When As-site C (CAs) in Ca$_8$AsP$_3$I$_4$ in No. 166 is calculated with r²SCAN+rVV10 with HSE06 band edges, the E(+1/0) - E$_{VBM}$ is 0.37 eV, the E$_{CBM}$ - E(+1/0) is 1.90 eV, the E(0/−1) - E$_{VBM}$ is 1.12 eV and the E$_{CBM}$ - E(0/−1) is 1.15 eV.
We ran r²SCAN with HSE06 band edges on Ca on Al's site in Ca3AlN3 in P21/c and found that its E(+3/0) - E$_{VBM}$ is 0.42 eV, its E$_{CBM}$ - E(+3/0) is 3.22 eV, its E(0/−1) - E$_{VBM}$ is 0.79 eV and its E$_{CBM}$ - E(0/−1) is 2.85 eV.
When the F self-interstitial (F$_{i}$) in Li$_3$AlF$_6$ (trilithium hexafluoroaluminate) in No. 33 is calculated with HSE06 hybrid DFT, the E(+1/0) - E$_{VBM}$ is 1.25 eV, the E$_{CBM}$ - E(+1/0) is 9.44 eV, the E(0/−1) - E$_{VBM}$ is 2.76 eV and the E$_{CBM}$ - E(0/−1) is 7.93 eV.
We ran r²SCAN with HSE06 band edges on antisite Te on the F sublattice (TeF) in Sr$_2$TeF$_2$ in No. 139 and found that its E(0/−1) - E$_{VBM}$ is 1.07 eV and its E$_{CBM}$ - E(0/−1) is 2.05 eV.
When Ag-site Sr (SrAg) in YAgTe$_2$ in No. 113 is calculated with r²SCAN+rVV10 with HSE06 band edges, the E(+1/0) - E$_{VBM}$ is 1.43 eV and the E$_{CBM}$ - E(+1/0) is 0.02 eV.
When a vacancy on the Y sublattice (VY) in Y$_3$CuSiS$_7$ in No. 173 is calculated with HSE06 hybrid DFT, the E(+3/+1) - E$_{VBM}$ is 0.15 eV, the E$_{CBM}$ - E(+3/+1) is 2.60 eV, the E(+1/−2) - E$_{VBM}$ is 0.75 eV, the E$_{CBM}$ - E(+1/−2) is 2.00 eV, the E(−2/−3) - E$_{VBM}$ is 1.17 eV and the E$_{CBM}$ - E(−2/−3) is 1.58 eV.
We ran r2SCAN meta-GGA on the O-S pair (O$_{i}$–S$_{O}$) in β-gallia (remark: S_O–O_i(+2) has rearranged away from the named sites) and found that its E(+2/0) - E$_{VBM}$ is 1.30 eV.
We ran r²SCAN with HSE06 band edges on O-site N (NO) in BiGaTeO$_6$ in No. 149 (remark: further charges may be stable) and found that its E(0/−1) - E$_{VBM}$ is 1.14 eV and its E$_{CBM}$ - E(0/−1) is 2.44 eV.
We ran r2SCAN meta-GGA on S on C's site next to interstitial N in 4H-SiC in P63mc and found that its E(+1/−1) - E$_{VBM}$ is 2.38 eV.
When Se-site N (NSe) in CuAl$_3$As$_2$Se$_2$ in No. 115 is calculated with HSE06 hybrid DFT (remark: further charges may be stable), the E(0/−1) - E$_{VBM}$ is 0.46 eV and the E$_{CBM}$ - E(0/−1) is 1.57 eV.
When O-site N (NO) in alpha-quartz germanium oxide in No. 152 is calculated with HSE06 hybrid DFT (remark: the host may rearrange around N_O(+2)), the E(+2/+1) - E$_{VBM}$ is 1.15 eV and the E$_{CBM}$ - E(+2/+1) is 4.32 eV.
We ran r²SCAN with HSE06 band edges on the Y self-interstitial (Y$_{i}$) in KY$_3$F$_{10}$ in No. 225 and found that its E(+3/+2) - E$_{VBM}$ is 6.47 eV, its E$_{CBM}$ - E(+3/+2) is 2.69 eV, its E(+2/+1) - E$_{VBM}$ is 6.95 eV, its E$_{CBM}$ - E(+2/+1) is 2.21 eV, its E(+1/0) - E$_{VBM}$ is 8.21 eV and its E$_{CBM}$ - E(+1/0) is 0.96 eV.
When a Li interstitial (Li$_{i}$) in Al$_2$O$_3$ (aluminium oxide) in No. 33 is calculated with r²SCAN with HSE06 band edges, the E(+1/0) - E$_{VBM}$ is 6.96 eV and the E$_{CBM}$ - E(+1/0) is 0.04 eV.
When Zn-site Li (LiZn) in ordered Hg$_{0.25}$Zn$_{0.75}$Te in No. 31 (Wyckoff position 4b at (0.25, 0.34, 0.49)) is calculated with HSE06 hybrid DFT, the E(0/−1) - E$_{VBM}$ is 0.05 eV and the E$_{CBM}$ - E(0/−1) is 1.59 eV.
When Si-site Ga (GaSi) in FeSi$_2$ (iron disilicide) in No. 64 (16g (0.13, 0.23, 0.45)) is calculated with r²SCAN with HSE06 band edges, the E(0/−1) - E$_{VBM}$ is 0.28 eV and the E$_{CBM}$ - E(0/−1) is 1.31 eV.
When Cd-site Li (LiCd) in Cd$_3$SeS$_2$ in No. 43 (Wyckoff position 16b at (0.01, 0.42, 0.51)) is calculated with HSE06 hybrid DFT (remark: further charges may be stable), the E(+1/−1) - E$_{VBM}$ is 0.23 eV and the E$_{CBM}$ - E(+1/−1) is 1.66 eV.